{"formula": "bond-breaking step Ir(CH2CHCH2)3* → Ir(CH2CHCH2)2(CH2CCH2)* + hydrogen adatom on iridium (111) with a preadsorbed NH density of 5.6 nm⁻²", "case": "supercell area of 1.61 nm²", "xc": "r2SCAN+rVV10//rev-vdW-DF2", "remark": "the same calculation in rev-vdW-DF2 missed its lab check on clean surfaces' barriers; the layer has a lower arrangement that the search missed; the search may have missed a lower arrangement of the layer; any barrier to entering the layer is left out", "transition-state energy referenced to the vapour-phase reactant [eV]": -0.17}
{"formula": "reaction MoH2Cp2* → MoHCp2* + H* on Mo(110) precovered with 11.4 H per nm²", "case": "supercell area of 1.75 nm²", "xc": "rev-vdW-DF2", "remark": "this method missed its lab check on clean surfaces' barriers", "transition-state energy referenced to the vapour-phase reactant [eV]": -3.42, "coverage-induced shift of the transition-state energy from its clean-surface value, both relative to the gas phase [eV]": 1.07}